compound & space group & case & functional & largest lasting moment of a d shell in the paramagnet [μB] & largest instantaneous moment of a d shell [μB] & mass enhancement of the quasiparticles \\
\hline
NbIr₂ & I4/mmm & - & PBEsol+DMFT & 0.071 & 1.674 & 1.017 \\
YPd₂As₂ & P-3m1 & in the YCu₂As₂ lattice & PBEsol+DMFT & 0.032 & 0.802 & 1.026 \\
SrPd2P4 & I4/mmm & - & PBEsol+DMFT & 0.013 & 0.717 & 1.016 \\
ruthenium monosilicide (RuSi) & P4/nmm & - & PBEsol+DMFT & 0.097 & 1.442 & 1.143 \\